Computed values

- TaNi5PdAl [P4/mmm]: DFT-r2SCAN lattice constant a 3.722 Å, lattice constant c 6.982 Å, density 10.43 g/cm³, mean distance to the nearest neighbour 2.522 Å, mean distance from Pd to its 12 nearest neighbours 2.619 Å, mean distance from Ni to its 12 nearest neighbours 2.571 Å
- U2PN2 [P-3m1]: DFT-PBEsol lattice constant a 3.735 Å, lattice constant c 6.420 Å, density 11.45 g/cm³, mean distance to the nearest neighbour 2.341 Å, shortest distance between two atoms 2.226 Å [experiment: a = 3.805, c = 6.596 Å (Ce2O2S type, neutron diffraction)]
- delta′-NbN [P63/mmc], As substituting for N, 1 in 18: DFT-r2SCAN lattice constant a 3.007 Å, lattice constant c 5.643 Å, mean distance from the doped site to its 6 nearest neighbours 2.398 Å, change in volume per atom 3.697 %
- CsNa2H2F [Immm]: DFT-r2SCAN lattice constant a 4.146 Å, lattice constant b 4.580 Å, lattice constant c 11.75 Å
- MnAl6Si2 [P-62m]: DFT-PBEsol lattice constant a 6.808 Å, lattice constant c 3.392 Å, density 3.329 g/cm³, mean distance to the nearest neighbour 2.499 Å, shortest distance between two atoms 2.446 Å
- HfTaSe3Te [P3m1], substitutional Sb on the Te site, on 1 of 4 sublattice sites: r²SCAN+D3(BJ) lattice constant a 3.665 Å, lattice constant c 12.76 Å, mean distance from the doped site to its 3 nearest neighbours 2.827 Å, change in volume per atom -0.276 %
- SnSi7 [I-42m], substitutional As on the Sn site, on 1 of 4 sublattice sites: DFT-r2SCAN lattice constant a 5.573 Å, lattice constant c 10.97 Å, mean distance from the doped site to its 4 nearest neighbours 2.463 Å, change in volume per atom -1.634 %
- Sn2Si2Ge3 [Cm], substitutional Sb on the Si site (site 2 of 4), on 1 of 12 sublattice sites: DFT-PBEsol lattice constant a 7.231 Å, lattice constant b 4.165 Å, lattice constant c 23.90 Å, mean distance from the doped site to its 4 nearest neighbours 2.758 Å, change in volume per atom 1.622 %